First-principles data

Task: estimate the GGA-PBEsol result for ordered In0.5Ga0.5P0.25Sb0.75 (#115).
Answer: formation energy from the elements -0.11 eV/atom

Task: estimate the mBEEF result for Sr2ZnPAs (Cmc21).
Answer: formation energy from the elements -1.06 eV/atom

Q: What does SCAN give for In6PAs5 (#146) (remark: doubtful: it includes the strain energy of another functional's geometry)?
A: The formation energy from the elements is -0.33 eV/atom.

Task: estimate the DFT-LDA result for XeC2O4F2 (C2/m) (remark: doubtful: it includes the strain energy of another functional's geometry).
Answer: formation energy from the elements -1.20 eV/atom

Q: What does rMS-RPBEl give for Mg2HfGeO6 (#146) (R3 chemical order, 23% hetero-pairs) (remark: doubtful: it includes the strain energy of another functional's geometry)?
A: The formation energy from the elements is -2.43 eV/atom.

Q: What does HSE give for ZrTi2Mo (P4/mmm) (remark: doubtful: it includes the strain energy of another functional's geometry)?
A: The formation energy from the elements is 0.02 eV/atom.

Q: What does GGA-PBEsol give for Au9InSn2 (#123)?
A: The formation energy from the elements is -0.08 eV/atom.

Task: estimate the r²SCAN result for Sn2Pb3Si3 (Amm2).
Answer: formation energy from the elements 0.30 eV/atom